First-principles data

- fluorine-passivated Si(100)-2×1 surface with a single F on every dimer atom, surface Si atom (bonded to 3 Si, and to N of the adsorbate; 2.7 Å below the adsorbate-free surface's top heavy atom; one of 2 alike) beside reacted NF3 (split into N (on Si) and 3 × F (on Si)), coverage 0.85 per nm²: r2SCAN on r2SCAN+rVV10 geometries (remark: other products may be lower) ground-state q_Bader(Si) 0.82 e, net Bader charge of the core-ionized silicon atom, core-hole charge included -0.37 e